DFT-PBE gives Pt₄Ni₄GeSi₇ (Pm) a formation enthalpy of -0.6 eV atom⁻¹.
DFT-PBE gives glaserite-type K₃NaCr₂O₈ a formation enthalpy of -2.0 eV atom⁻¹.